| Crystal | Symmetry | Theory | Remark | Formation energy referenced to the P4/mmm phases of Pb4STe3 and Pb4SSe3 [meV atom⁻¹] |
|---|---|---|---|---|
| Pb4STe2Se | I4/mmm, No. 139 | r2SCAN | doubtful: the cell and its end members may not have kept one structure | 11.3 |
| Pb4STeSe2 | P4/mmm, No. 123 | PBEsol | - | 10.24 |